## α-cristobalite SiO2(101) with 4.9 single silanols per nm², C atom (in C2H6Ga; bonded to 3 H and C) of the adsorbed product of the step O-GaEt2* → O-GaHEt* + CH2=CH2 (earlier: GaEt3 binds at O-H and loses Et as C2H6), coverage 0.61 per nm²
PBEsol ΔSCF on r²SCAN+rVV10 geometries results
remark: its lab check passed, but had no case like this; the product may have lower forms
C 1s binding energy (referenced to the vacuum level of the adsorbate-free surface, calibrated to one measured line): 289.90 eV